First-principles data

The (010) surface of Ir5Pt [Cmmm] (5.8 Å film) was studied in vdW-DF-cx (remark: doubtful: it includes the strain energy of another functional's geometry), where its surface energy per unit area equals 4.01 J m-2. Within SCAN+rVV10, a film with its surfaces parallel to the (100) planes of CaNiPN (thickness t ≈ 7 Å (ordered-cell indices)) is found to have an electron work function of 3.36 eV. Within r2SCAN+rVV10, a neutral Ga interstitial (Ga_i) in In7GaSe6S2 [P1, no. 1] (32-atom supercell, referenced to the pure elements) (remark: doubtful) is found to have a formation energy of 1.68 eV. Within HSE12s, LaYAsSb [R3m, no. 160] is found to have a calculated bandgap energy of 0.00 eV. a Sc2ZrN2(11-20) slab [R-3m, no. 166] (9.6 Å slab) was studied in HSE06 hybrid DFT (remark: doubtful: it includes the strain energy of another functional's geometry), where its surface energy per unit area equals 2.12 J m-2. FeRh4ZnSnPb [I-4m2, no. 119] was studied in r2SCAN meta-GGA, where its electronic density of states near the Fermi level (within about 0.4 eV) equals 0.472 states/eV per atom, its spin polarisation near the Fermi level equals -41.93 %, its maximum zone-centre vibrational frequency of the computational cell equals 222.2 cm-1, its largest local magnetic moment (spin contribution) equals 3.419 Bohr magnetons and its FeRh4ZnPb2–FeRh4ZnSn2 mixing energy (P4/mmm endmembers as reference) equals 1.966 meV/atom. NiV2F12 [P-1, no. 2] was studied in LDA+U, where its net spin moment equals 0.13 Bohr magnetons per atom. a MgPb3S2Se2(10-10) slab [R-3m, no. 166] (3.6 Å slab) was studied in HSE06 hybrid DFT, where its ionization potential (IP) equals 4.84 eV. Within PBEsol+D3, a neutral H interstitial in InGa3Al2N6 [C222] (24-atom cell, from the pure elements) (remark: doubtful: it includes the strain energy of another functional's geometry) is found to have a formation energy of 2.59 eV. a VO2(110) slab [I4/m, no. 87] (14.1 Å slab) was studied in r2SCAN meta-GGA, where its net spin moment equals 0.33 Bohr magnetons per atom. Within HSE06 hybrid DFT, CdHg3SSe3 [Amm2, no. 38] is found to have an enthalpy of formation of -0.40 eV per atom. Within r2SCAN meta-GGA, In substituting for Pd in Co3Pt2Pd2Ni [P-4m2] (1 in 8) is found to have a substitutional energy of -0.08 eV.